First-principles data

orthorhombic V2O5 (Pmmn, no. 59) / HSE06+BSE / binding energy of the lowest zero-momentum exciton: 1.208 eV / first bright exciton energy EX: 3.000 eV